Calculated properties

1. θ-CuAl2, neutral Cu vacancy defect, 24-atom supercell: DFT (PBE) density of states within about 0.4 eV of the Fermi level 0.373 states/eV per atom